| Compound | Case | Method | Remark | Vertical emission energy if radiative (electron capture at charge +1) [eV] | Vertical photoionization energy (electron release from charge 0) [eV] |
|---|---|---|---|---|---|
| monoclinic HfO2 | Ru at an interstitial site, total magnetic moment 1 μB for q = +1 and 0 μB for q = 0 | hybrid DFT (HSE06) | such energies were too low in their lab check | 0.91 | 2.74 |